Calculated properties

Q: What does r2SCAN meta-GGA give for the (C(O) + Mg(Si)) complex in low quartz (SiO₂) (charge +1, C1 symmetry, atom: the defect's C, with 2 O and 1 Si as neighbours)?
A: The single-atom spring constant k_max along the stiffest direction with all other atoms clamped is 44.7 eV/Å², the on-site IFC (intermediate axis, other atoms fixed) is 24.3 eV/Å² and the lowest eigenvalue of the single-atom Hessian (all other atoms frozen) is 7.10 eV/Å².

Q: What does r2SCAN meta-GGA give for the (Al(Si) + C(Si)) complex in 4H-SiC (space group P6₃mc, #186) (4H polytype, charge -1, C1 symmetry, atom: the defect's C, with 4 C as neighbours)?
A: The single-atom spring constant k_max along the stiffest direction with all other atoms clamped is 23.1 eV/Å², the on-site IFC (intermediate axis, other atoms fixed) is 20.3 eV/Å² and the lowest eigenvalue of the single-atom Hessian (all other atoms frozen) is 19.9 eV/Å².

Q: What does r2SCAN meta-GGA give for the (C(O) + Sc(Hf)) complex in m-HfO₂ (charge +3, at a 3-fold site of O, C1 symmetry, atom: the defect's C, with 2 O, 2 Hf and 1 Sc as neighbours)?
A: The single-atom spring constant k_max along the stiffest direction with all other atoms clamped is 49.3 eV/Å², the on-site IFC (intermediate axis, other atoms fixed) is 30.5 eV/Å² and the lowest eigenvalue of the single-atom Hessian (all other atoms frozen) is 14.5 eV/Å².

Task: estimate the r2SCAN meta-GGA result for B on Si's site next to a vacancy of Si in diamond cubic Si (space group Fd-3m) (charge -1, C3v symmetry, atom: the defect's B, with 3 Si as neighbours) (remark: the ground state's spin is unsure).
Answer: single-atom spring constant k_max along the stiffest direction with all other atoms clamped 15.9 eV/Å², on-site IFC (intermediate axis, other atoms fixed) 15.8 eV/Å² and lowest eigenvalue of the single-atom Hessian (all other atoms frozen) 5.21 eV/Å²